Computed values

Fe<sub>4</sub>Ba<sub>3</sub>Li<sub>2</sub>As<sub>6</sub> in #69 was studied in DFT-r2SCAN, where its energy gain of the FM state over the most stable alternative spin configuration equals -342 meV per magnetic atom. Within r²SCAN+U, NbTiO<sub>4</sub> in #15 (remark: the magnetic order is undecided) is found to have an energy gain of the FM state over the most stable alternative spin configuration of 0.0 meV per magnetic atom. Al<sub>3</sub>MnSb<sub>3</sub>Se in #160 was studied in DFT-HSE06, where its energy gain of the FM state over the most stable alternative spin configuration equals -22 meV per magnetic atom. Within r²SCAN+U, Ag<sub>2</sub>Ni<sub>3</sub>Mn<sub>3</sub>FePdP<sub>6</sub>O<sub>24</sub> in #5 is found to have an energy gain of the FM state over the most stable alternative spin configuration of -7 meV per magnetic atom.